Calculated properties

Q: What does TASK give for Pd substituting for Mg in Mg2C (Fm-3m) (3.85% Pd)?
A: The net spin moment of the cell is 2.001 μB and the largest spin moment on one atom is 0.406 μB.